Simulation summary

Calculations on ordered Sn0.5Ge0.5S1.5Se0.5 (No. 1) with LDA yield an energy of mixing ΔE_mix (reference states: Sn2S3Se and Ge2S3Se, both in space group C2) of -3.277 meV per atom.